Computed values

Compound & Case & Functional & Remark & Result \\
\hline
single As-for-Mo substitution 5.0 Å under the terminating Si plane of tetragonal MoSi₂(112) & - & r2SCAN+rVV10 on rescaled rev-vdW-DF2 geometries & the same calculation in rev-vdW-DF2 missed its lab check on pure metals & ΔE_sub (As from AsH₃(g) − 3/2 H₂(g), Mo to Mo(s)) 4.89 eV \\
clean TiN(100) vs. a-SiO₂ with 4.1 OH/nm² & initial uptake of MoCl5 after the inhibitor (dimethylamino)trimethylsilane (100 Pa; a layer with a one-molecule gap in each cell wherever it stays), precursor partial pressure 10 Pa & transition-state theory on optB88-vdW//r2SCAN+rVV10 (no better than guessing on published processes) & r2SCAN+rVV10 missed its lab check on sticking probabilities; first steps on ideal surfaces, not a film's selectivity; one patch of a glass that a learned potential made; the slab has a lower form; this approach missed its lab check on selectivity & log₁₀ of the uptake-rate ratio of TiN(100) to SiO₂ at 250 °C 5.6 \\
extra H atom at an interstitial site near the amorphous HfO₂/amorphous InGa₃Zn₂O₈ interface & site in a-HfO₂ at 3.8 Å from interface no. 2, bound to 1 O in the +1 state and to 3 Hf in the -1 state & HSE06 & one site in one model; one charge is only metastable; this method missed its lab check & thermodynamic charge-state transition energy (+1/0) measured from the valence band top of amorphous InGa₃Zn₂O₈ 5.53 eV; E_C − E_t (+1/0, a-InGa₃Zn₂O₈) -2.67 eV; thermodynamic charge-state transition energy (+1/0) measured from the valence band top of amorphous HfO₂ 5.44 eV; E_C − E_t (+1/0, a-HfO₂) 0.11 eV \\
RP-phase Sr₂TiO₄ co-doped with 1 La at the Sr site and 1 Al at the Ti site per 4 f.u. & lowest-energy configuration found, zero stress, space group Pmm2 & r2SCAN+rVV10 & not checked against measurements & effective number of nearest neighbors around La 8.5; largest La displacement magnitude u_max from ideal positions 0.02 Å; mean Ti–X distance (X = bonded atom) 1.945 Å; minimum first-shell bond length R_min of Ti 1.914 Å; effective number of nearest neighbors around Ti 5.8; largest Ti displacement magnitude u_max from ideal positions 0.05 Å \\
bare Ru(0001) slab & inhibitor layer of trimethylamine (bound by NMe3 → C3H8N* + ½ H2), surface cell area 1.57 nm², 0.6 molecules nm⁻² & r2SCAN+rVV10 & - & work function (WF) 4.39 eV \\
(0001)-oriented α-Al₂O₃ with a hydroxylated surface, 15.3 bridge-bonded OH per nm² & reaction O-H* + O-SiH2(NEt2)* → (O)2SiH2* + HNEt2 (later ligand exchange; following O-H* + SiH2(NEt2)2 → O-SiH2(NEt2)* + HNEt2; the grafted Si is bonded to one O of the surface), A = 1.37 nm² per surface cell & ωB97M-V//r2SCAN+rVV10 & not checked against measurements & reaction energy to separated products at the most favourable site found 0.55 eV; reaction energy to the adsorbed products, before desorption 0.55 eV \\
OH-terminated amorphous HfO₂ (6.7 OH nm⁻²) & reaction [C4H9S]* + HfCl4 → Cl* + [C4H9S]HfCl3 at a full inhibitor layer of butanethiol (bound by BuSH + OH* → C4H9S* + H2O; 3.3 per nm²), less one molecule per cell,, at a gas pressure of 10 Pa, in a 1.19 nm² simulation cell & transition-state theory on ωB97M-V//r2SCAN+rVV10 & not checked against measurements; from a constrained structure, not a true saddle; one patch of a glass that a learned potential made; the constraint may raise the top; with estimated vibrations & log10 of the rate constant from the adsorbed state in s⁻¹ at 250 °C 6.8 \\
Cl-covered Pt(110) at a coverage of 1.1 Cl atoms/nm², starting from the clean surface & reaction Cl(g) → Cl(surface), surface area of 0.87 nm² per cell & RPBE//r2SCAN+rVV10 & r2SCAN+rVV10 missed its lab check; its electronic state is in doubt; r2SCAN+rVV10's magnetism here may be an artefact & integral reaction energy at this coverage, averaged from zero coverage -2.89 eV \\
amorphous In-Ga-Zn-O (In:Ga:Zn = 1:2:1) & H atom (neighbours In at 2.03 Å (which has 5 O); nearest O at 2.65 and 2.72 Å; H at 0.930 Å) at an O vacancy holding two H (charge +1; as H2; the missing O was bonded to 2 In, 1 Ga and 1 Zn; nearest metals Zn at 2.3 Å, In at 2.3 Å, In at 2.5 Å, Ga at 2.5 Å and In at 3.3 Å) & r2SCAN & a learned potential made the glass; this form is never the stable one in HSE06 & site-projected s spin magnetisation (PAW sphere) 0.059 electrons \\
gas-phase dissociative ionization e⁻ + PhNMe2 → C8H10N⁺ (SMILES [CH2]N(C)c1ccccc1) + H + 2 e⁻ & parent molecule: N,N-dimethylaniline & B2GP-PLYP-D3(BJ)//ωB97X-D3(BJ) & this method's mean absolute error is over its lab check's limit & thermochemical threshold E_th(0 K) 9.29 eV \\
dissociative (e,2e) reaction of gas-phase GaCl(OH)₂ leading to neutral Ga(OH)₂ and the Cl⁺ ion & - & B2GP-PLYP-D3(BJ)//ωB97X-D3(BJ) & not checked against measurements & thermochemical threshold E_th(0 K) 17.14 eV \\
wurtzite GaN with 8.33% Zn and 8.33% Ti on the cation sublattice & (0001) film, -2% epitaxial strain, one Ga₄₀Zn₄Ti₄N₄₈ SQS supercell & r2SCAN & not checked against measurements & k_t² 0.7 % \\